formula	symmetry	case	theory	remark	substitution energy E_sub [eV]
trigonal IrAl2	P31m	tin dopant on an aluminum site (Sn_Al) (13-fold site), 1 in every 36 substituted	HSE06 hybrid DFT	doubtful: it includes the strain energy of another functional's geometry	1.44